DFT results

HSE12s gives ordered Ta$_{0.5}$Nb$_{0.5}$Co$_2$ [P$\bar{3}$m1, No. 164] (P$\bar{3}$m1-type order, 62% pairs of dissimilar atoms) (remark: doubtful: it includes the strain energy of another functional's geometry) a ΔE relative to the P63mc configuration of 5.303 meV per atom.
r2SCAN+D3(BJ) predicts that ordered GaTe$_{0.5}$S$_{0.5}$ [P$\bar{6}$m2, No. 187] (P3m1-type order, 0% pairs of dissimilar atoms) (remark: doubtful: a label or description may not fit the structure that was computed) has a ΔE relative to the P63mc configuration of -0.362 meV per atom.
GFN1-xTB (tight binding) predicts that ordered GaSb$_{0.25}$As$_{0.75}$ [Cmc2$_1$, No. 36] has a ΔE relative to the P63mc configuration of 0.483 meV per atom.
PET-OMat-S (machine-learned potential) predicts that SbSeBr [P3m1, No. 156] (P3m1-type order, 12% pairs of dissimilar atoms) (remark: doubtful: it includes the strain energy of another functional's geometry) has a ΔE relative to the P63mc configuration of 147.9 meV per atom.
HSE12 predicts that HfTiAsSb [P3m1, No. 156] (P3m1-type order, 38% pairs of dissimilar atoms) (remark: doubtful: it includes the strain energy of another functional's geometry) has a ΔE relative to the P63mc configuration of -108.5 meV per atom.
DFT (PBEsol) gives SrCaNI [P$\bar{6}$m2, No. 187] (P3m1-type order, 100% pairs of dissimilar atoms) a ΔE relative to the P63mc configuration of 0.231 meV per atom.
PBEsol+D3(BJ) gives GaAl$_2$Sb$_3$ [P3m1, No. 156] (P3m1-type order, 33% pairs of dissimilar atoms) (remark: doubtful: it includes the strain energy of another functional's geometry) a ΔE relative to the P63mc configuration of -0.239 meV per atom.